We ran ωB97M-V//r²SCAN+rVV10 on Nb(NtBu)(NEt2)3 adsorbed on hydroxylated α-Al2O3(0001), with 15.3 bridging OH per nm² (coverage 0.73 per nm², intact) (remark: not checked against measurements) and found that its Ead (negative values indicate attraction to the surface) is -1.38 eV.

When In2O3 (space group Ia-3) with 6.25% of the In atoms replaced by Mo (1.9×10²¹ cm⁻³) (periodic array of neutral dopants, site beside 6 O, at the undoped r2SCAN lattice, site symmetry -3, no spin-orbit coupling) is calculated with TASK on r²SCAN geometries (remark: not checked against measurements; another form is close in energy, and other methods may prefer it; the conduction band edge is ill-defined), the majority-spin energy shift due to doping of the lowest-lying state of the split conduction band bottom is -0.223 eV, the spectral weight of the lowest CBM-derived majority-spin level is 22 %, the ΔE on doping (2nd-lowest sublevel of the split CB edge, majority spin) is 0.209 eV and the spectral weight of the second-lowest level into which the conduction band edge splits (majority spin) is 76 %.

We ran transition-state theory on r²SCAN+rVV10 on tricarbonyl(2,3-dimethylbutadiene)ruthenium adsorbed on a full inhibitor layer of pyridine (bound by pyridine → pyridine*; 2.5 per nm²), less one molecule per cell, on bare Ru(0001) (1.57 nm² cell) (remark: not checked against measurements; with estimated vibrations) and found that its Arrhenius desorption activation energy of the intact molecule at 250 °C is 3.80 eV, its log10 of the pre-exponential factor for molecular desorption in s⁻¹ at 250 °C is 19.8, its decadic logarithm of the molecular desorption rate constant in s⁻¹ at 150 °C is -25.5, its decadic logarithm of the molecular desorption rate constant in s⁻¹ at 250 °C is -16.8 and its decadic logarithm of the molecular desorption rate constant in s⁻¹ at 350 °C is -10.9.

When [Y(HO2)2(OH)(H2O)3] in aqueous solution (dodecahedral, singlet, ligand bound by 2 O and 2 OH, protonated at coordinated O ×2; ligand, in any protonation state: peroxide) is calculated with ωB97M-V/SMD//B3LYP-D4 with 12 explicit outer waters, the total intrinsic atomic orbital (IAO) charge on the outer waters is -0.09 e.